Compound & Case & Method & Remark & Result \\
\hline
gas-phase dissociative electron attachment e⁻ + ScCl3(PMe3) → ScCl2(PMe3) + Cl⁻ & - & r²SCAN-D4//ωB97X-D3(BJ) & not checked against measurements & thermochemical threshold energy at 0 K 1.92 eV \\
H-covered Ge(111) with one adatom bound to each topmost Ge & etch step (*Ge)Ge(OH)3 + HF(g) → *GeH + GeF(OH)3(g) (HF breaking the last Ge-Ge back bond; once the site has reacted with 2 H2O), periodic slab with a lateral area of 1.25 nm² & r²SCAN+rVV10 & may include the relief of strain in an etched pit & change in the cell's outward dipole (after the step, with any gaseous product gone, from the surface before the step) 0.00 e Å \\
reaction Rh(CH2CHCHCH2)(Cp)* → Rh(cyclo[CCHCHCHCH])(CH2CHCHCH2)* + H* on Rh(111) & - & harmonic transition-state theory on r²SCAN+rVV10//rev-vdW-DF2 & the same calculation in rev-vdW-DF2 missed its lab check on barriers; an adsorbate's ring lies on the surface, and has nearly left its metal; the slab's lower magnetic state isn't used & log10 of the forward rate constant in s⁻¹ (200 °C) 7.9; log10 of the forward rate constant in s⁻¹ (300 °C) 8.7; log10 of the forward rate constant in s⁻¹ (400 °C) 9.3; log10 of the backward rate constant in s⁻¹ (300 °C, per site at unit coverages) -0.6 \\
Mo occupying an interfacial Si site in the coincidence-matched Si-terminated CoSi$_{2}$(111)/Ta-terminated WC-type TaN(0001) heterostructure & one solute per 0.86 nm² of interface, lattice-matched at 7:12 surface cells with a 10.9° twist, mismatch strain of -2.2% and -2.2% taken up by TaN & RPBE & not checked against measurements; an idealized interface, with no sites tried inside the TaN; may depend strongly on the coverage; the solute relaxes over 1 Å off that site & segregation energy from a substitutional site in bulk CoSi2 (negative if bound) (most stable site) -0.58 eV \\